{"compound": "a-InGaZnO4 (cooling rate 3 K/ps)", "system": "Ga atom (bonded to 4 O; 2.71 Å from the defect) at interstitial H (charge -1; as H on metal; nearest metals Ga at 1.6 Å, Zn at 2.0 Å, Ga at 2.7 Å, Ga at 2.8 Å and Zn at 3.0 Å)", "method": "HSE06 on r²SCAN geometries", "remark": "such values missed their lab check; a learned potential made the glass; usually not the lowest form at this charge", "quadrupole coupling C_Q of ⁷¹Ga [MHz]": 19.8}